Simulation summary

r²SCAN+rVV10 run on P3121 Se(10-10) on Cmcm BaPdS2(010) finished: work of separation = 0.43 J/m², shortest distance across = 2.95 Å, interface dipole = 1.23 eV
r²SCAN+rVV10 run on Co2MnSi(211) [Fm-3m] deposited on TiSi2(010) [Cmcm] finished: work of separation = 3.50 J/m², shortest distance across = 2.18 Å, contact potential = 0.02 eV
r²SCAN+rVV10 run on HoS(100) [Fm-3m] deposited on HfO2(110) [Fm-3m] (remark: this method failed a lab check: work of separation) finished: work of separation = 1.21 J/m²
r²SCAN+rVV10 run on Ni3Sn4(20-1) [C2/m] deposited on Ac(111) [Fm-3m] finished: work of separation = 2.48 J/m², shortest distance across = 2.87 Å, contact potential = 1.30 eV